Calculated properties

compound & symmetry & method & ρ [g/cm³] & mean NN distance [Å] & unit cell dimension a [Å] & b lattice parameter [Å] & c-axis length [Å] & ∠(a, c) of the conventional cell [deg] \\
\hline
Sn$_{3}$CSi$_{8}$ & Cm, monoclinic & DFT-PBEsol & 3.904 & 2.223 & 6.746 & 11.71 & 6.751 & 109.0 \\